Computed values

According to DFT-r2SCAN, orthorhombic MgPdIr2O6 (space group Cmmm) has a magnitude of CQ(Ir) of 220 MHz and a highest NQR transition frequency for Ir of 124 MHz. According to DFT-r2SCAN, tetragonal Ni4IrPd3 (space group I4/mmm) has a magnitude of CQ(Ir) of 98.8 MHz and a highest NQR transition frequency for Ir of 49.4 MHz. According to DFT-r2SCAN, tetragonal V2AuSn (space group I4/mmm) has a magnitude of CQ(Au) of 304 MHz and a highest NQR transition frequency for Au of 152 MHz. At the DFT-r2SCAN level, tetragonal Ca2AuZn7 (space group P-4m2) shows a magnitude of CQ(Au) of 77.3 MHz and a highest NQR transition frequency for Au of 38.7 MHz. At the DFT-r2SCAN level, monoclinic Ca8Zn2Ga (space group Cm) shows a magnitude of CQ(Ga) of 28.7 MHz and a highest NQR transition frequency for Ga of 14.4 MHz. According to DFT-r2SCAN, tetragonal HfAu (space group P4/nmm) has a magnitude of CQ(Au) of 236 MHz and a highest NQR transition frequency for Au of 118 MHz. According to DFT-r2SCAN, hexagonal ZrAuAl (space group P63mc) has a magnitude of CQ(Au) of 98.4 MHz and a highest NQR transition frequency for Au of 49.2 MHz. At the DFT-r2SCAN level, SrIrZn2 (space group R3m) shows a magnitude of CQ(Ir) of 365 MHz and a highest NQR transition frequency for Ir of 182 MHz.